First-principles data

DFT-PBEsol predicts that Ag2CoAl3 (P4/mmm) (on the lattice of Ir2CoAl3) (remark: without LO-TO splitting) has a highest optical phonon frequency at Γ of 464 cm^-1.